Compound, Symmetry, Functional, R at λ = 450 nm [%], R at λ = 550 nm [%], R at λ = 633 nm [%], R at λ = 650 nm [%]
tetragonal Ag₃ZnGa₁₂, P4/mmm, r2SCAN meta-GGA, 88, 88, 88, 88